Ni2SiO4 (space group Fd-3m), temperature: 300, mass of: Ni, mass: 24.3 by Boltzmann equation in r2SCAN+U, with Ni's mass set to 24.3 (remark: without scattering by spins) => κ_lat,b(300 K) from r²SCAN+U BTE calculations with the mass of one atomic species changed 38.99 W/(m K), κL along c at 300 K (r2SCAN+U BTE, modified mass for one element) 38.99 W/(m K)
orthorhombic intermetallic Zr5Cu6 (space group Cmmm, no. 65) by r²SCAN => ratio of the two largest principal plasma energies (smaller/larger) 0.94, planar-surface αs 37 %, visible light transmission (VLT) at 10 nm film thickness 29.5 %, −ε1/ε2 at 555 nm 0.41, spectral reflectance at 555 nm 57 %, reflectance difference between polarizations at 555 nm 11 points
skutterudite Rh2Ge3Se3 by strained cells' levels (r2SCAN, without spin-orbit coupling) => valence-band deformation potential 2.9 eV
rhombohedral cesium silver gallium fluoride (Cs2AgGaF6) (space group R-3m, no. 166) by HSE06+D3 => ΔEf -2.6 eV/atom
LaRhSbO6 (space group P312) by HSE => calculated minimum direct band gap 1.79 eV
cubic magnesium molybdenum oxide (MgMo2O4) (space group Fd-3m, no. 227), temperature: 300, grain: 50, mass of: Mg, mass: 139.0 by Boltzmann equation in r2SCAN+U, with Mg's mass set to 139 (remark: without scattering by spins) => κ_lat,b(300 K) from r²SCAN+U BTE calculations with the mass of one atomic species changed 23.37 W/(m K), κL along c at 300 K (r2SCAN+U BTE, modified mass for one element) 23.37 W/(m K), κl,avg (grain size 50 nm, T = 300 K, BTE/r2SCAN+U, mass of one species changed) 8.79 W/(m K)
orthorhombic barium silver selenide (BaAg4Se3) (space group Cmcm, no. 63) by r2SCAN+rVV10 => ΔEf -0.7 eV/atom
monoclinic calcium copper phosphide (CaCu4P2) (space group P2_1/c, no. 14), (30-2) face by r²SCAN => WF 4.2 eV
tetragonal mercury beryllium selenide (HgBeSe2) (space group I-42d, no. 122), (103) face by r2SCAN+rVV10 => E_surf 0.6 J m⁻²
antiperovskite InY3C by r²SCAN => ΔEf -0.7 eV/atom
Mg4Se3S (space group R3m) by Boltzmann equation in r2SCAN => lattice thermal conductivity anisotropy ratio κ_max/κ_min at 300 K (BTE, r2SCAN) 1.48, minimum over directions of the lattice thermal conductivity κl at 300 K from r2SCAN Boltzmann transport 12.91 W/(m K), mean fractional phonon linewidth ⟨Γ/ω⟩ at T = 300 K from r²SCAN 0.7 %, mean κ_lat at T = 300 K obtained by solving the phonon Boltzmann equation with r2SCAN force constants 17.07 W/(m K)
tetragonal MgIn2O4 (magnesium indium oxide) (space group P4_122, no. 91), temperature: 300 by r²SCAN => lattice thermal conductivity along [001] at 300 K obtained by solving the BTE with r2SCAN force constants 15.31 W/(m K)
tetragonal GaAg2BS4 (space group I-4, no. 82) by G0W0@r2SCAN, with spin-orbit coupling where it matters, at 300 K => m*_DOS (holes, G0W0) 2.03 m0
Cu2In2TeS3 (space group C2), (30-1) surface by r2SCAN+rVV10 => E_surf 0.6 J m⁻²
tetragonal copper zinc aluminum sulfide (CuZn2AlS4) (space group I-4, no. 82) by r²SCAN => ΔEf -1.0 eV/atom
cubic ordered CdTe0.75Se0.25 (space group P-43m, no. 215) by r2SCAN+rVV10 with the gap of HSE06, with independent particles => largest principal refractive index in the long-wavelength limit 2.65, effective single-oscillator energy 4.2 eV
hexagonal erbium iron boride (ErFe4B) (space group P6/mmm, no. 191), (0001) face by r²SCAN => E_surf 2.4 J m⁻²
monoclinic ordered Mg0.5Cd0.5Te0.75Se0.25 (space group C2, no. 5) by r2SCAN+rVV10 => mass density 4.73 g/cc, formation energy with respect to competing phases 41 meV atom⁻¹, energy of cohesion 2.89 eV/atom
triclinic TeSe (space group P1, no. 1), (100) face by r2SCAN+rVV10 => E_surf 0.2 J m⁻²
orthorhombic zirconium rhodium oxide (Zr3RhO) (space group Cmcm, no. 63) by r²SCAN => shear modulus 75 GPa, elastic modulus (E) 196 GPa
monoclinic bismuth iridium oxide (BiIrO4) (space group C2/c, no. 15) by r²SCAN => net magnetization 0.0 Bohr magnetons per atom
cubic hafnium nickel antimonide (Hf3Ni3Sb4) (space group I-43d, no. 220) by optB88-vdW => mass density 10.59 g/cc, formation energy with respect to competing phases 37 meV atom⁻¹
tetradymite-type Sb2Te2Se (space group R-3m, no. 166) by r2SCAN+rVV10 => net magnetization 0.0 Bohr magnetons per atom
orthorhombic LiCN (lithium cyanide) (space group Pnma, no. 62) by r²SCAN => bulk elastic modulus 8 GPa